formula	space group	system	theory	remark	bulk modulus B [GPa]	experiment
monoclinic YInCl₆	C2/c	-	PET-MAD-S 1.6+D3(BJ) (machine-learned potential)	-	14	-
9R-ZnS	-	-	DFT-r2SCAN	-	78	ZnS (sphalerite, F-43m): bulk modulus = 75.2 GPa (adiabatic)
hexagonal Ca₃N₂	P6₃/mmc	-	DFT-r2SCAN	-	72	-
tetragonal Y₂RePt₃Si₄	P-4m2	-	DFT-HSE06	-	177	-
SrCoAl2	Cmcm	-	DFT-PBEsol	-	59	-
Mn3Ni	Pm-3n	-	PET-OMat-S (machine-learned potential)	-	122	-
ReNi7	Fm-3m	-	DFT-PBEsol	-	254	-
rhombohedral Ca₄P₂ClI	R-3m	-	PET-OMat-S+D3(BJ) (machine-learned potential)	-	39	-
monoclinic Sc₆CN₂	C2/m	-	DFT-PBEsol	-	100	-
cubic WPt₇	Fm-3m	-	DFT-PBEsol	-	301	-
PuGe2	P6/mmm	-	MACE-MPA-0 (machine-learned potential)	not the ground state	86	-
hexagonal HfCuSn	P6₃/mmc	-	PET-OMat-S (machine-learned potential)	-	110	-
cubic Ba₂TiTaO₆	Fm-3m	-	DFT-PBEsol	-	181	-
orthorhombic WRu₆Al₅	Cmmm	-	DFT-r2SCAN	-	241	-
cubic LiTiIrSn	F-43m	on the lattice of LiHfIrSn	BLYP	-	96	-
TiPtPb	F-43m	-	PET-OMat-S+D3(BJ) (machine-learned potential)	-	139	-